optB88-vdW//rev-vdW-DF2 run on *CHCHCHCHCCC + *O → *CCHCHCHCCC + *OH on Mo(110) (remark: the same calculation in rev-vdW-DF2 missed its lab check) finished: activation barrier with respect to the separately adsorbed reactants = 1.41 eV
RPBE//rev-vdW-DF2 run on reaction Cu(Me-amd)* + H* → Cu* + HMe-amd* on Al-terminated θ-CuAl2(001), HMe-amd: N,N'-dimethylacetamidine, Me-amd: N,N'-dimethylacetamidinate (remark: the surface itself rearranges; only an estimate, as no saddle converged) finished: activation barrier with respect to the separately adsorbed reactants = 1.34 eV
RPBE//rev-vdW-DF2 run on the reaction AlH(CH3)2I* + TiI3* → Al(CH3)2I* + TiHI3* on Al-terminated Al3Ti(110) (remark: a bond is so stretched that an adsorbate may be little more than its pieces; the saddle is only one stage's, and another may be higher; the barrier may be far too high, as the path may not begin at the reactant's lowest pose; DFT didn't follow the whole path) finished: activation barrier with respect to the separately adsorbed reactants = 0.46 eV
RPBE//rev-vdW-DF2 run on reaction TaCl5* + AlCl3* → AlCl4* + TaCl4* on the Al-terminated Al3Ta(110) surface (remark: close to its periodic image, so may depend on the cell's size; the barrier may be too low, as DFT didn't follow the whole path) finished: activation barrier with respect to the separately adsorbed reactants = 0.96 eV